At the DFT-r2SCAN level, orthorhombic Au3Ge (No. 59) shows an energy of formation of 0.1 eV/atom.
According to PBEsol+D3, monoclinic C14H20CuF12N2O2 (No. 13) has a net moment of 0.0 μB/atom.